First-principles data

Calculations on a (001) superlattice of perovskite SrZrO3 and BaZrO3 (1 and 1 cation planes in turn, stress-free, space group P21/m, pseudocubic axes a ≤ b) with PBEsol on r2SCAN+rVV10 geometries (remark: not checked against measurements; its symmetry isn't settled) yield an a-axis Born effective charge averaged over the Zr atoms of 6.04 e, a mean Born effective charge Z*_bb of Zr of 6.02 e, a ⟨Z*_cc⟩ of Zr of 5.99 e, an a-axis Born effective charge averaged over the O atoms of -2.86 e, a mean Born effective charge Z*_bb of O of -2.91 e and a ⟨Z*_cc⟩ of O of -2.87 e.